First-principles data

PBE predicts that GeSi11 (Cm) has a ΔH_f of 0.01 eV per atom.

PBEsol predicts that GeHf2C2Sn (Imm2, no. 44) has a ΔH_f of 0.12 eV per atom.

PBE predicts that EuPbHfTiO6 (F-43m, no. 216) has a ΔH_f of -2.83 eV per atom.

PBEsol predicts that SrZnOTe (Cmcm, no. 63) has a ΔH_f of -1.38 eV per atom.

PET-MAD-S 1.6 (machine-learned potential) gives ordered Mo0.75W0.25S2 (P-6m2, no. 187) (remark: doubtful: it includes the strain energy of another functional's geometry) a ΔH_f of -0.98 eV per atom.

PET-MAD-S 1.6 (machine-learned potential) gives Ga4AlPSb4 (Cm) a ΔH_f of -0.26 eV per atom.

AM05 predicts that Fe3N4 (Fd-3m, no. 227) (remark: doubtful: it includes the strain energy of another functional's geometry) has a ΔH_f of 0.09 eV per atom.

PET-OMat-S (machine-learned potential) predicts that InGaAl2P4 (Cm, no. 8) has a ΔH_f of -0.47 eV per atom.

PBE gives MgAg2SnSe4 (C2/m, no. 12) a ΔH_f of -0.44 eV per atom.

vdW-DF2 predicts that Pb3SnHf2O9 (P4/mmm, no. 123) (remark: doubtful: it includes the strain energy of another functional's geometry) has a ΔH_f of -2.31 eV per atom.

MACE-MPA-0 (machine-learned potential) gives Au2NiSn (Fm-3m) a ΔH_f of 0.06 eV per atom.

r2SCAN gives HfNbO4 (P-4m2) (remark: doubtful: it includes the strain energy of another functional's geometry) a ΔH_f of -3.15 eV per atom.